DFT results

| Formula | Space group | Case | Functional | Formation energy [eV/atom] | experiment |
|---|---|---|---|---|---|
| Nb2RePtB5 | P-3m1, no. 164 | - | r2SCAN meta-GGA | -0.49 | - |
| BiInTe2 | R-3m | - | r2SCAN+rVV10 | -0.29 | - |
| PbSnF8 | C2/m, no. 12 | - | r2SCAN+rVV10 | -2.37 | - |
| CrB-type YGe | - | - | r2SCAN meta-GGA | -0.98 | - |
| SnPO4 | C2/c, no. 15 | - | HSE06 hybrid DFT | -2.01 | - |
| (CSF4)(C2F4)5 | P1, no. 1 | - | rev-vdW-DF2 | -1.19 | - |
| PtZn3 | Pm-3m, no. 221 | - | r2SCAN meta-GGA | -0.40 | - |
| CeNi3 | Pm-3m, no. 221 | - | r2SCAN+rVV10 | -0.19 | - |
| Sc2Ni7 | R-3m, no. 166 | - | r2SCAN meta-GGA | -0.36 | - |
| LiSc2Ti2N5 | P-1, no. 2 | - | HSE06 hybrid DFT | -1.71 | - |
| LaSiAsO6 | P312, no. 149 | - | r2SCAN meta-GGA | -2.65 | - |
| Ta2VO3(AsO4)3 | Cc, no. 9 | - | r2SCAN+D4 | -2.13 | - |
| palladium chloride (PdCl2) | Pnnm, no. 58 | - | HSE06 hybrid DFT | -0.68 | PdCl2 (orthorhombic, Pnnm): formation enthalpy = -41.39 kcal/mol (298 K) |
| iron(III) tantalate (FeTaO4) | I4_1md, no. 109 | - | HSE06 hybrid DFT | -2.44 | - |
| Y2Pd | Fd-3m, no. 227 | spin polarization neglected | r2SCAN meta-GGA | -0.59 | - |
| BaZnAs2 | Pnma, no. 62 | - | r2SCAN+rVV10 | -0.88 | - |
| Ca5Ga6O14 | Cm, no. 8 | - | r2SCAN meta-GGA | -2.59 | - |
| CsSn7Se14 | P-3, no. 147 | - | r2SCAN+rVV10 | -0.50 | - |
| ordered Hf0.5Zr0.5C | I4_1/amd, no. 141 | - | r2SCAN meta-GGA | -1.04 | - |
| Mg2P2Se6 | R-3, no. 148 | - | HSEsol | -0.73 | - |
| ZnGa14GeN16 | P-4m2, no. 115 | - | r2SCANh | -0.61 | - |
| CsLiB2C14 | Amm2 | - | r2SCAN meta-GGA | -0.12 | - |
| Cu2Sb-type manganese aluminum germanide | - | - | revTPSS | -0.28 | - |
| CaLu2HfSe6 | C2, no. 5 | - | r2SCAN meta-GGA | -1.92 | - |